DFT results

Bi₂O₂Se in I4/mmm by optB88-vdW -> theoretical band gap 0.33 eV
GaAuSTe in I2₁2₁2₁ by hybrid DFT (HSE06) -> theoretical band gap 0.54 eV
ordered Ba₀.₅Sr₀.₅Cu₂ in Immm by hybrid DFT (HSE06) -> theoretical band gap 0.00 eV
ordered GaP₀.₂₅As₀.₅Sb₀.₂₅ in P4̄2m by r²SCAN0 -> theoretical band gap 1.74 eV
Pd₂LaMgLi in I4̄m2, under uniaxial strain of +1.6% in the [100] direction, other dimensions fixed by OFR2 -> theoretical band gap 0.00 eV
AuKC₂ in P4/mmm by optPBE-vdW -> theoretical band gap 1.92 eV
GePb₃C₃Sn in Amm2 by hybrid DFT (HSE06) -> theoretical band gap 0.00 eV
Al₃Ru₄Ta in P4/mmm by DFT (PBEsol) -> theoretical band gap 0.00 eV